DFT results

tetragonal ordered TiGe0.5Si0.5O4 (I-4) by r2SCAN meta-GGA (remark: doubtful) -> electron band mass 3.65 mₑ
trigonal CrMo2Si2C5 (P3m1) by DFT-LDA -> mean atomic volume 11.1 Å³/atom
tetragonal V3MoC4 (P4/mmm) by GFN1-xTB (tight binding) (remark: without LO-TO splitting) -> highest-frequency Γ mode without LO–TO splitting 651 1/cm
scheelite-type calcium molybdate by mBJ (remark: doubtful) -> hole effective mass (harmonic mean over directions) 2.658 mₑ